DFT results

Crystal  Symmetry  System  Functional  Remark  Result
HfWN2  P-6m2  neutral W-on-Hf antisite, 36-atom cell  PBE  -  mean outward shift of the defect site's first shell of neighbours -0.045 Å; largest shift of a host atom 0.052 Å
1T-PtSe$_2$  P$\bar{3}$m1  Se$_{i}$ (q = 0), in-plane strain: +1.6% biaxial, plane: (0001), cell size: 27 atoms, μ_Pt at the Pt-rich limit  PBE+D3(BJ)  doubtful  formation energy 3.41 eV